Calculated properties

When the lutetium osmium silicide LuOs2Si2 (I4/mmm) (+3% biaxial (100) strain at constant perpendicular cell length) is calculated with DFT-r2SCAN, the mean distance to the nearest neighbour is 2.551 Å, the shortest distance from Si to its first shell of neighbours is 2.393 Å and the longest distance from Si to its first shell of neighbours is 2.553 Å.
When the tantalum vanadium silicide TaVSi4 (P2) (+2% biaxial (100) strain at constant perpendicular cell length) is calculated with DFT (LDA), the mean distance to the nearest neighbour is 2.528 Å, the shortest distance from Si to its first shell of neighbours is 2.482 Å and the longest distance from Si to its first shell of neighbours is 3.278 Å.
We ran rev-vdW-DF2 on a sheet of GeInSbSe4 and found that its mean distance to the nearest neighbour is 2.739 Å, its height between the outermost atoms is 10.21 Å, its lattice constant a is 3.982 Å and its mean distance from the In site to its 6 nearest neighbours is 2.809 Å.
We ran rev-vdW-DF2 on MgGeO2 (P4/nmm) (cell parameters taken from MgSnO2) and found that its mean distance to the nearest neighbour is 2.078 Å and its mean distance from the Ge site to its 4 nearest neighbours is 2.178 Å.
We ran DFT-PBE on Ga4Al4NP7 (Cm) ([001], [010] shear strain component = +2.4%) and found that its mean distance to the nearest neighbour is 2.258 Å, its shortest distance from P to its first shell of neighbours is 2.339 Å and its longest distance from P to its first shell of neighbours is 2.473 Å.
We ran DFT-PBE on a free-standing 2D crystal of TiZrSe2Te2 (cell parameters taken from HfZrSe2Te2) and found that its mean distance to the nearest neighbour is 2.704 Å, its height between the outermost atoms is 3.655 Å and its mean distance from the Ti site to its 6 nearest neighbours is 2.689 Å.
When WZ indium arsenide is calculated with DFT-PBEsol, the mean distance to the nearest neighbour is 2.635 Å, the lattice constant a is 4.297 Å, the lattice constant c is 7.062 Å and the mean distance from the In site to its 4 nearest neighbours is 2.637 Å. Experimentally, it has a = 4.274 Å (wurtzite).
We ran DFT-PBEsol on FeCoPt (Imm2) (+2% uniaxial strain along [010], other dimensions held) and found that its mean distance to the nearest neighbour is 2.577 Å, its shortest distance from Pt to its first shell of neighbours is 2.599 Å and its longest distance from Pt to its first shell of neighbours is 2.632 Å.
When NbAlB4 (Pmmm) (+2.4% biaxial strain in the (100) plane, other dimensions held) is calculated with DFT-PBE, the mean distance to the nearest neighbour is 1.993 Å, the shortest distance from B to its first shell of neighbours is 1.759 Å and the longest distance from B to its first shell of neighbours is 1.838 Å.
We ran DFT-PBE on barium zirconium silicate (P-6c2) (-4.5% biaxial (0001) strain at constant perpendicular cell length) and found that its mean distance to the nearest neighbour is 1.719 Å, its shortest distance from O to its first shell of neighbours is 1.607 Å and its longest distance from O to its first shell of neighbours is 1.636 Å.
When the magnesium cadmium zinc oxide Mg2CdZn3O6 (R3) (uniaxial [0001] strain of +2.4%, laterally clamped) is calculated with DFT-PBEsol, the mean distance to the nearest neighbour is 1.997 Å, the shortest distance from Cd to its first shell of neighbours is 2.170 Å and the longest distance from Cd to its first shell of neighbours is 2.205 Å.
We ran DFT-PBEsol on a sheet of Cr2IBr5 (+1% biaxial strain in its plane) and found that its mean distance to the nearest neighbour is 2.509 Å, its height between the outermost atoms is 3.016 Å, its shortest distance from Cr to its first shell of neighbours is 2.482 Å and its longest distance from Cr to its first shell of neighbours is 2.674 Å.
When SnCdTeSe (Cm) (cell parameters taken from SnGeTeSe) is calculated with DFT-PBE, the mean distance to the nearest neighbour is 2.887 Å and the mean distance from the Cd site to its 3 nearest neighbours is 2.853 Å.
We ran DFT-PBE on a free-standing 2D crystal of BiAsSTe2 (cell parameters taken from BiSbSTe2) and found that its mean distance to the nearest neighbour is 2.878 Å, its height between the outermost atoms is 6.818 Å and its mean distance from the As site to its 6 nearest neighbours is 2.964 Å.
We ran DFT-r2SCAN on SnSi2 (Imm2) (on the lattice of GeSi2) and found that its mean distance to the nearest neighbour is 2.312 Å and its mean distance from the Sn site to its 4 nearest neighbours is 2.456 Å.
When the scandium manganese tin carbide ScMn5Sn2C2 (I4/mmm) (+1.5% biaxial (110) strain at constant perpendicular cell length) is calculated with DFT-PBE, the mean distance to the nearest neighbour is 2.245 Å, the shortest distance from Mn to its first shell of neighbours is 2.038 Å and the longest distance from Mn to its first shell of neighbours is 2.082 Å.
We ran DFT-PBEsol on K2W3O9 (P-3m1) (-1.5% uniaxial strain along [11-20], other dimensions held) and found that its mean distance to the nearest neighbour is 2.038 Å, its shortest distance from O to its first shell of neighbours is 1.916 Å and its longest distance from O to its first shell of neighbours is 1.957 Å.
When intermetallic GaAl (C2/m) (+3% biaxial (001) strain at constant perpendicular cell length) is calculated with DFT-r2SCAN, the mean distance to the nearest neighbour is 2.824 Å, the shortest distance from Al to its first shell of neighbours is 2.824 Å and the longest distance from Al to its first shell of neighbours is 3.082 Å.
We ran DFT-PBE on HfZrGe2O8 (I-4) (+1% uniaxial strain along [110], other dimensions held) and found that its mean distance to the nearest neighbour is 1.857 Å, its shortest distance from Zr to its first shell of neighbours is 2.151 Å and its longest distance from Zr to its first shell of neighbours is 2.299 Å.
When bismuth-IV (+1% biaxial (001) strain at constant perpendicular cell length) is calculated with DFT-PBE, the mean distance to the nearest neighbour is 3.325 Å, the shortest distance from Bi to its first shell of neighbours is 3.315 Å and the longest distance from Bi to its first shell of neighbours is 3.844 Å.
When WMoSe4 (P-3m1) (+3% biaxial strain in the (0001) plane, other dimensions held) is calculated with rev-vdW-DF2, the mean distance to the nearest neighbour is 2.565 Å, the shortest distance from Se to its first shell of neighbours is 2.562 Å and the longest distance from Se to its first shell of neighbours is 2.567 Å.
We ran DFT-PBE on the zirconium platinum silicide ZrPtSi2 (Pmn21) (cell parameters taken from ZrNiSi2) and found that its mean distance to the nearest neighbour is 2.509 Å and its mean distance from the Pt site to its 7 nearest neighbours is 2.520 Å.
When Zn4GeSiO8 (I-4) (+2.4% shear strain between [001] and [100]) is calculated with DFT-PBEsol, the mean distance to the nearest neighbour is 1.777 Å, the shortest distance from Zn to its first shell of neighbours is 1.951 Å and the longest distance from Zn to its first shell of neighbours is 1.981 Å.
When the sodium antimonide NaSb (P4/mmm) (cell parameters taken from NaPb) is calculated with DFT-PBEsol, the mean distance to the nearest neighbour is 3.330 Å and the mean distance from the Sb site to its 12 nearest neighbours is 3.389 Å.